DFT results

Within DFT (PBEsol), bulk diffusion of Ru in Ir (remark: the same calculation in r2SCAN missed its lab check; not relaxed in its magnetic state) is found to have an energy of the pair of substitutional Ru and a vacancy on Ir sites above the most stable state of Ru there of 1.90 eV.